- Co3O4 (Fd-3m), neutral N interstitial, 28-atom cell: DFT-PBE (remark: doubtful: the moment doesn't fit the electron count, so bands are partly filled on this k-mesh) total spin magnetic moment of the cell 0.855 μ_B, highest spin magnetic moment among all atomic sites 2.339 μ_B
- rhombohedral In2S4Zn, S-site Sb (next to 3 In), 25% Sb: r2SCAN+D4 (remark: doubtful) total spin magnetic moment of the cell 0.306 μ_B, highest spin magnetic moment among all atomic sites 0.123 μ_B
- rhombohedral FLaO (R-3m), neutral La monovacancy, 24-atom cell: DFT-PBEsol total spin magnetic moment of the cell 3 μ_B, highest spin magnetic moment among all atomic sites 0.554 μ_B
- WMo3S6Se2 (Pmm2), Bi substituting for Se, 1 in 4: r2SCAN+D3(BJ) total spin magnetic moment of the cell 1 μ_B, highest spin magnetic moment among all atomic sites 0.158 μ_B
- Hf3O8Zr (P2/m), O-site Cl (site 3 of 4), 1 in 16: DFT-PBE (remark: doubtful) total spin magnetic moment of the cell 0.500 μ_B, highest spin magnetic moment among all atomic sites 0.086 μ_B
- 2H-CuGaO2, neutral Cu-on-Ga antisite defect, 32-atom cell: DFT-PBEsol (remark: doubtful: the moment doesn't fit the electron count, so bands are partly filled on this k-mesh) total spin magnetic moment of the cell 1.667 μ_B, highest spin magnetic moment among all atomic sites 0.726 μ_B
- Hf2O8TiZr (Pmm2), O-site F (site 2 of 6), 1 in 16: PW91 total spin magnetic moment of the cell 1 μ_B, highest spin magnetic moment among all atomic sites 0.722 μ_B
- MgO3Si (R3c), O-site F, 1 in 24: DFT-PBE total spin magnetic moment of the cell 0.999 μ_B, highest spin magnetic moment among all atomic sites 0.320 μ_B
- InSb (P3m1), neutral In-on-Sb antisite defect, 36-atom cell: DFT-PBE (remark: doubtful) total spin magnetic moment of the cell 0.232 μ_B, highest spin magnetic moment among all atomic sites 0.018 μ_B
- K3NdO8P2 (P21/m), neutral O monovacancy (site 6 of 6), 28-atom cell: DFT-PBEsol total spin magnetic moment of the cell 6 μ_B, highest spin magnetic moment among all atomic sites 2.844 μ_B
- Co8Nb2NiTa (Pmm2), Co-site Mn (site 4 of 8), 12.5% Mn: DFT-PBE (remark: doubtful) total spin magnetic moment of the cell 2.286 μ_B
- antifluorite GeMg2, neutral Ge monovacancy, 24-atom cell: DFT-PBE (remark: doubtful: the moment doesn't fit the electron count, so bands are partly filled on this k-mesh) total spin magnetic moment of the cell 0.724 μ_B, highest spin magnetic moment among all atomic sites 0.012 μ_B
- Ge3N8Si3 (C2), neutral Si monovacancy (site 1 of 2), 28-atom cell: mBJ total spin magnetic moment of the cell 4 μ_B, highest spin magnetic moment among all atomic sites 0.590 μ_B
- rock-salt CsCl (Fm-3m), S substituting for Cl, 1 in 16: WC total spin magnetic moment of the cell 1 μ_B, highest spin magnetic moment among all atomic sites 0.904 μ_B
- GeO4Si (Cmmm), O-site N (next to 1 Ge and 2 Si), 1 in 16: optB86b-vdW (remark: doubtful) total spin magnetic moment of the cell 1 μ_B, highest spin magnetic moment among all atomic sites 0.555 μ_B
- 2H-AlP, P-site Si, 1 in 18: DFT-PBEsol (remark: doubtful) total spin magnetic moment of the cell 0.499 μ_B, highest spin magnetic moment among all atomic sites 0.072 μ_B
- Al2GaIn3N6 (P3m1), In-site Zn (site 3 of 3), 1 in 9: DFT-PBEsol (remark: doubtful) total spin magnetic moment of the cell 0.178 μ_B, highest spin magnetic moment among all atomic sites 0.024 μ_B
- Si (R-3m), neutral single vacancy, under +1% of biaxial strain in the (111) plane, 32-atom cell: DFT-PBE (remark: doubtful: the moment doesn't fit the electron count, so bands are partly filled on this k-mesh) total spin magnetic moment of the cell 0.627 μ_B, highest spin magnetic moment among all atomic sites 0.180 μ_B
- LiGaSe2 (Pna21), Br substituting for Se (site 1 of 2), 1 in 16: DFT-PBEsol total spin magnetic moment of the cell 0.991 μ_B, highest spin magnetic moment among all atomic sites 0.198 μ_B
- C5Si4Sn (P3m1), C-site B (site 1 of 5), 20% B: DFT-PBEsol (remark: doubtful) total spin magnetic moment of the cell 0.199 μ_B, highest spin magnetic moment among all atomic sites 0.082 μ_B
- CdMgO6Sn2 (R3), Sn-site Ga (site 1 of 2), 1 in 8: DFT-PBE total spin magnetic moment of the cell 1 μ_B, highest spin magnetic moment among all atomic sites 0.120 μ_B
- Mg6S2Se3Te (P3m1), Se-site Br (site 1 of 3), 1 in 12: WC (remark: doubtful) total spin magnetic moment of the cell 0.000 μ_B, highest spin magnetic moment among all atomic sites 0.000 μ_B
- As3In4Sb (R3m), In-site Cd (site 1 of 4), 25% Cd: DFT-PBE (remark: doubtful: a missing or small moment may come from starting with too little spin, or none) total spin magnetic moment of the cell 0.000 μ_B, highest spin magnetic moment among all atomic sites 0.000 μ_B
- Se2V (P-3m1), Se-site Sb, under +1.5% of biaxial strain in the (0001) plane, 1 in 16: PBE+D3(BJ) (remark: doubtful) total spin magnetic moment of the cell 0.163 μ_B